Simulation summary

[PBEsol] Al2 Cu2 Ir1 Ni1 Ti2 [#115], Ni_Cu⁰ defect (site 2 of 2), 32-atom cell: density of states within about 0.4 eV of the Fermi energy = 0.591 states/eV per atom